At the linear response in PBEsol level, RhGa5 in I4/mcm shows an electron-phonon interaction constant λ of 0.69.
At the linear response in r²SCAN level, LiMg in Fd-3m (spin-orbit: if heavy) shows an electron-phonon interaction constant λ of 0.33.
According to linear response in r²SCAN, B2 C1 Nb2 in P-3m1 has an electron-phonon interaction constant λ of 0.64.
According to linear response in r²SCAN, C5 Li1 in Cmmm (spin-orbit: if heavy) has an electron-phonon interaction constant λ of 0.38.
At the linear response in r²SCAN level, Ge4 Ta3 Y2 in P21/c shows an electron-phonon interaction constant λ of 0.33.
According to linear response in r²SCAN, C3 Cl2 Nb4 in P-3m1 (spin-orbit: if heavy) has an electron-phonon interaction constant λ of 0.69.
According to linear response in PBEsol, In1 Nb4 Zr2 in I4/mmm has an electron-phonon interaction constant λ of 1.06.
According to linear response in r²SCAN, Sc1 Zr2 in Cmcm (spin-orbit: if heavy) has an electron-phonon interaction constant λ of 0.82.
At the linear response in r²SCAN level, B2 Li1 Si3 in Cm (spin-orbit: if heavy) shows an electron-phonon interaction constant λ of 0.75.
At the linear response in r²SCAN level, O2 Pb1 Zr2 in I4/mmm shows an electron-phonon interaction constant λ of 0.68.
According to linear response in r²SCAN, Ga3 Ge1 Pd2 in P-4m2 (spin-orbit: if heavy) has an electron-phonon interaction constant λ of 0.74.
At the linear response in r²SCAN level, lithium monoboride in R-3m (spin-orbit: if heavy) shows an electron-phonon interaction constant λ of 0.72.
According to linear response in r²SCAN, Al4 Be1 in I4/m (spin-orbit: if heavy) has an electron-phonon interaction constant λ of 0.54.
According to linear response in r²SCAN, BaAu2Ge2 in I4/mmm has an electron-phonon interaction constant λ of 0.76.
At the linear response in r²SCAN level, Hf1 N4 Zr3 in Pm-3m shows an electron-phonon interaction constant λ of 0.85.
According to linear response in r²SCAN, Ti3C2N in Immm has an electron-phonon interaction constant λ of 0.38.
According to linear response in r²SCAN, scandium monogermanide in Pnma (spin-orbit: if heavy) has an electron-phonon interaction constant λ of 0.24.
According to linear response in r²SCAN, Ti4CN2 in Cmmm (spin-orbit: if heavy) has an electron-phonon interaction constant λ of 0.26.
According to linear response in r²SCAN, CoCu5AgBe3 in P4mm (spin-orbit: if heavy) has an electron-phonon interaction constant λ of 0.22.
At the linear response in r²SCAN level, In3O in P-3m1 shows an electron-phonon interaction constant λ of 0.83.
At the linear response in r²SCAN level, LiAl3B8 in P6/mmm (spin-orbit: if heavy) shows an electron-phonon interaction constant λ of 0.33.
According to linear response in r²SCAN, C5 N1 Nb4 Ta2 in C2/m has an electron-phonon interaction constant λ of 0.89.
According to linear response in r²SCAN, Be3 N3 Ti1 in P63/mmc (spin-orbit: if heavy) has an electron-phonon interaction constant λ of 0.65.
At the linear response in r²SCAN level, LaSi2 in P6/mmm (spin-orbit: if heavy) shows an electron-phonon interaction constant λ of 1.09.
At the linear response in r²SCAN level, Sn1 Zr3 in Pm-3m shows an electron-phonon interaction constant λ of 1.03.
At the linear response in r²SCAN level, Ru1 Tc1 Y1 in Cmcm shows an electron-phonon interaction constant λ of 0.66.
At the linear response in r²SCAN level, Mo5GeB2 in I4/mcm shows an electron-phonon interaction constant λ of 0.79.
At the linear response in r²SCAN level, Al2 Mg1 Si2 in P-3m1 (spin-orbit: if heavy) shows an electron-phonon interaction constant λ of 0.24.
At the linear response in r²SCAN level, zirconium monogermanide in Cmcm (spin-orbit: if heavy) shows an electron-phonon interaction constant λ of 0.25.
At the linear response in r²SCAN level, As1 Sc8 Se7 in Fm-3m shows an electron-phonon interaction constant λ of 0.55.
According to linear response in PBEsol, H8 Sn2 Ti5 in P4/mmm has an electron-phonon interaction constant λ of 0.47.
At the linear response in r²SCAN level, C1 Si1 V3 in Cmcm (spin-orbit: if heavy) shows an electron-phonon interaction constant λ of 0.42.